Compound  Symmetry  Case  Theory  Remark  Result
hexagonal niobium disilicide  -  -  RPBE  not checked against measurements  Fermi surface area summed over both spins 15.2 Å⁻²; mean Fermi velocity 4.43 ×10⁵ m/s; density of states at the Fermi level 0.378 states/(eV atom)
amorphous Ga-Zn oxide (Ga:Zn = 1:5)  -  Zn atom (bonded to 3 O; 3.83 Å from the defect) at an O vacancy (charge 0; the missing O was bonded to 4 Zn; nearest metals Zn at 1.6 Å, Zn at 1.7 Å, Zn at 1.7 Å, Zn at 1.9 Å and Zn at 3.7 Å)  r²SCAN  not checked against measurements; a learned potential made the glass; with the core hole its sign may differ  initial-state Zn 1s binding-energy shift (relative to its element's mean in the defect-free film) 0.64 eV; initial-state Zn 1s binding-energy shift (relative to the same atom without the defect) -0.02 eV
Si(001)–SiO$_2$ interface subjected to a biaxial compression of 1.5%  -  Si atom (bonded to 4 O at 1.60 to 1.62 Å; 1.1 Å into the amorphous SiO2 from the interface) in a stack  HSE06  one small model of the interface  intrinsic-atomic-orbital (IAO) charge of Si (ground state) 1.83 e
bare W(110)  -  reaction AlMe3 → AlMe2* + Me* (AlMe3 = trimethylaluminium) at a full inhibitor layer of acetic acid (bound by AcOH → C2H3O2* + ½ H2; 7.4 per nm²), 1.48 nm² cell, gas at 10 Pa  transition-state theory on optB88-vdW//r²SCAN+rVV10  not checked against measurements; from a constrained structure, not a true saddle; the final products' energy is unknown; with estimated vibrations  log10 of the net rate per site in s⁻¹, ignoring competing reactions (150 °C) -60.0; log10 of the net rate per site in s⁻¹, ignoring competing reactions (250 °C) -48.7; log10 of the net rate per site in s⁻¹, ignoring competing reactions (350 °C) -41.2
a-SiO$_2$ surface at a coverage of 4.1 Si-CH$_3$ nm⁻²  -  etch step (*O)3Si(CH3) + HF(g) + H2O(g) → (*O)2SiF(CH3) + *OH + H2O(g) (HF breaking the Si-O back bond, with H2O as the proton's relay), four-coordinate Si site, Si-O = 1.61/1.64/1.66 Å and Si-C = 1.84 Å in the initial state, 1.66 Å bond dissociates, 1.45 nm² periodic cell  rev-vdW-DF2//r²SCAN+rVV10  not checked against measurements; may include the release of crowding strain; one patch of a glass that a learned potential made; one site of one small amorphous model  reaction energy (from the separated reactants to the separated products) -1.59 eV; reaction energy (from the separated reactants to the adsorbed products, before desorption) -2.25 eV
amorphous In-Ga-Zn-O (In:Ga:Zn = 10:1:1)  -  In atom (bonded to 5 O; 3.53 Å from the defect) at an O vacancy (charge 0; the missing O was bonded to 3 In; nearest metals In at 1.5 Å, In at 1.9 Å, In at 2.6 Å, In at 3.0 Å and In at 3.5 Å)  HSE06 on r²SCAN geometries  such values missed their lab check, which had only other elements; a learned potential made the glass  quadrupole coupling C_Q of ¹¹⁵In -285 MHz
Si(100)-(2×1), with one Cl on each dimer atom  -  etch step (*Ge)SiCl3 → *GeCl + SiCl2(g) (SiCl2 leaving; once the site has reacted with 2 Cl2; Ge in place of two of the site's Si neighbours), 1.18 nm² cell  RPBE//r²SCAN+rVV10  not checked against measurements; includes the strain of a crowded layer  reaction energy (to the adsorbed products, before desorption) 0.38 eV
Si$_2$Cl$_6$(ads) on IrSi(011) (b < a < c setting) with outermost Si layer  -  -  r²SCAN+rVV10//rev-vdW-DF2  the same calculation in rev-vdW-DF2 missed its lab check on binding energies  harmonic free energy of adsorption at 10 Pa (200 °C) 0.64 eV; harmonic free energy of adsorption at 10 Pa (300 °C) 0.90 eV; harmonic free energy of adsorption at 10 Pa (400 °C) 1.15 eV
MoF$_5$* on Mo(111)  -  -  optB88-vdW//rev-vdW-DF2  the same calculation in rev-vdW-DF2 missed its lab check on binding energies; some starts fell apart, so it may be short-lived  harmonic free energy of adsorption at 10 Pa (200 °C) -3.50 eV; harmonic free energy of adsorption at 10 Pa (300 °C) -3.20 eV; harmonic free energy of adsorption at 10 Pa (400 °C) -2.90 eV
AlN(0001), with NH2 on three in four of the top Al atoms and NH3 on the rest  -  reaction N-H* + HfCp2Me2 → N-Hf(C5H5)Me2* + CpH (HfCp2Me2 = bis(cyclopentadienyl)dimethylhafnium), 1.00 nm² cell  HSE06-D3(BJ)//r²SCAN+rVV10  not checked against measurements; other bonds change too; the polar slab has an unscreened field  reaction energy (from the separated reactants to the adsorbed products) -0.40 eV; reaction energy (from the separated reactants to the separated products) 0.08 eV; desorption energy of the gaseous product 0.48 eV
low-density a-InGaZnO$_4$ (ρ = 4.75 g/cm³)  -  Zn atom (bonded to 3 O; 3.40 Å from the defect) at interstitial H (charge -1; as a hydroxyl; nearest metals Zn at 2.4 Å, In at 2.7 Å, Ga at 3.0 Å, Zn at 3.4 Å and Zn at 4.0 Å)  r²SCAN  not checked against measurements; a learned potential made the glass; metals trap two of the electrons, and in HSE06 such forms are almost never as stable as charge +1; includes a lasting rearrangement of the glass; without the cell's charged background, about 0.2 eV higher per unit of positive charge; with the core hole its sign may differ  initial-state Zn 1s binding-energy shift (relative to its element's mean in the defect-free film) 0.38 eV; initial-state Zn 1s binding-energy shift (relative to the same atom without the defect) -0.19 eV
titanium trialuminide  I4/mmm  off-stoichiometric, +0.2 at.% Al, Strukturbericht D0_22  PBEsol + dilute-defect thermodynamics  the same calculation in r2SCAN missed its lab check on diffusion in compounds; a lower path may exist  effective activation energy at 300 °C of diffusion by the divacancy, formation plus migration (along c) 4.97 eV
HF on hydroxylated α-Al$_2$O$_3$ (1$\bar{1}$02) with 4.1 on-top OH and 4.1 bridging OH groups per nm²  -  coverage 0.82 per nm², reacted: split into F (on Al) and H (on O), 1 F-H bond opened  rev-vdW-DF2//r²SCAN+rVV10  not checked against measurements  reactive adsorption energy from the gas (negative if exothermic) -2.34 eV
Cu_Si in CoSi(100) (Co/Si-terminated, site depth 0.6 Å)  -  -  RPBE on rescaled rev-vdW-DF2 geometries  the same calculation in rev-vdW-DF2 missed its lab check on pure metals  segregation energy (from the like site 4.4 Å deep, negative if this site is favored) -0.10 eV
reaction Pt(PF$_3$)$_3$(g) + e⁻ → Pt(PF$_3$)$_2$⁻(g) + PF$_3$(g)  -  -  ωB97M-V//ωB97X-D3(BJ)  not checked against measurements  thermochemical threshold energy at 0 K 0.32 eV
3C-silicon carbide  -  substitutional Ca on the C site, q = +3, S = 1/2, Ca displaced from the lattice site  r²SCAN  -  distance from Ca to Si (the 2 nearest Si among the neighbors of Ca and of its starting site) 2.42 Å; stretching force constant between Ca and Si (the 2 nearest Si among the neighbors of Ca and of its starting site) 11.2 eV/Å²; distance from Ca to C (the 4 nearest C among the neighbors of Ca and of its starting site) 2.54 Å; stretching force constant between Ca and C (the 4 nearest C among the neighbors of Ca and of its starting site) 2.1 eV/Å²; distance from Ca to Si (the 3rd to 4th nearest Si among the neighbors of Ca and of its starting site) 2.74 Å; stretching force constant between Ca and Si (the 3rd to 4th nearest Si among the neighbors of Ca and of its starting site) 5.9 eV/Å²